{"compound": "gas-phase protonolysis TS for TaCl5 + (CH3)2NNH2 → Ta(CH3N(CH3)NH)Cl4 + HCl", "system": "singlet path", "method": "ωB97X-D3(BJ)", "Ta-Cl distance (breaking bond) [Å]": 2.74, "Ta-Cl Mayer bond order (breaking bond)": 0.46, "H-N distance (breaking bond) [Å]": 1.39, "H-N Mayer bond order (breaking bond)": 0.26, "Ta-N distance (forming bond) [Å]": 2.11, "Ta-N Mayer bond order (forming bond)": 1.22}